Calculated properties

Co3Si5 (No. 87); DFT (r2SCAN) (remark: the magnetic order is undecided); net magnetization: 0.04 μB/atom
CdTh5Te4 (No. 123); r2SCAN+rVV10; net magnetization: 0.00 μB/atom
SrCoMnN2 (No. 13); DFT (r2SCAN); net magnetization: 0.00 μB/atom
CaMg5Bi3 (No. 149); DFT (r2SCAN); net magnetization: 0.00 μB/atom
Cr2GaN (No. 194); DFT (PBEsol); net magnetization: 0.00 μB/atom
Sr4Ni2O7 (No. 64); r2SCAN+U (remark: the magnetic order is undecided); net magnetization: 0.15 μB/atom
Co2SiPN4 (No. 82); DFT (r2SCAN) (remark: the magnetic order is undecided); net magnetization: 0.00 μB/atom
BaFeSn (No. 194); DFT (r2SCAN); net magnetization: 0.00 μB/atom
Mg2BeSi3N6 (No. 1); DFT (r2SCAN); net magnetization: 0.00 μB/atom
hexagonal FeInO3; r2SCANh; net magnetization: 0.00 μB/atom
CaSc2Ni (No. 26); DFT (r2SCAN); net magnetization: 0.01 μB/atom
Cr3Pt4Ga (P4/mmm); DFT (r2SCAN); net magnetization: 0.45 μB/atom